Computed values

ordered Ga0.5Al1.5O3 (R3, no. 146), +1% uniaxial deformation along [11-20] | DFT (PBEsol) | mean transverse strain ε_trans -0.250 %
LaYAl2O6 (R32, no. 155), -1% uniaxial deformation along [0001] | DFT (PBE) | mean transverse strain ε_trans 0.182 %
Zn2SSe (R3m), -1.2% uniaxial strain along [0001] | DFT (PBEsol) | mean transverse strain ε_trans 0.302 %
Ta2GaC MAX phase (P63/mmc, no. 194), -1% uniaxial deformation along [0001] | DFT (PBE) | mean transverse strain ε_trans 0.361 %
ordered Cd0.5Hg0.5S (P3m1, no. 156), +2% uniaxial deformation along [0001] | DFT (PBEsol) | mean transverse strain ε_trans -0.634 %
Ga3AlIn2N6 (P31m), -3% uniaxial strain along [1-100] | r2SCAN meta-GGA | mean transverse strain ε_trans 0.777 %
ordered In0.6Ga0.4P0.8As0.2 (R3m, no. 160), +1.5% uniaxial deformation along [0001] | DFT (PBE) | mean transverse strain ε_trans -0.295 %
ordered InP0.125As0.875 (R3, no. 146), -1.5% uniaxial deformation along [1-100] | DFT (PBE) | mean transverse strain ε_trans 0.426 %
Mg2AsI (R3m, no. 160), -1.5% uniaxial deformation along [11-20] | DFT (PBEsol) | mean transverse strain ε_trans 0.525 %
ordered In0.875Ga0.125As0.125Sb0.875 (R3m, no. 160), -2.4% uniaxial deformation along [0001] | DFT (PBE) | mean transverse strain ε_trans 0.578 %
Ge2As2Te5 (P-3m1), +2% uniaxial strain along [11-20] | rev-vdW-DF2 | mean transverse strain ε_trans -0.638 %
ordered W0.5Mo0.5S0.5Se1.5 (P3m1, no. 156), -1% uniaxial deformation along [11-20] | PBE+D3(BJ) | mean transverse strain ε_trans 0.167 %
CSi3 (P3m1, no. 156), +1.2% uniaxial deformation along [0001] | DFT (PBEsol) | mean transverse strain ε_trans -0.747 %
InSbTe3 (R3m, no. 160), +2% uniaxial deformation along [11-20] | PBE+D3(BJ) | mean transverse strain ε_trans -0.720 %
Ni3In2S2 shandite, +1.5% uniaxial deformation along [0001] | DFT (PBE) | mean transverse strain ε_trans -0.365 %
GaAlNP (P3m1, no. 156), -2.4% uniaxial deformation along [11-20] | DFT (PBEsol) | mean transverse strain ε_trans 0.670 %